Calculated properties

Formula  Case  Theory  Remark  E − E(P3m1) [meV atom⁻¹]
wurtzite SiC  starting from the wurtzite structure  GGA-PBEsol  doubtful: it includes the strain energy of another functional's geometry  2.98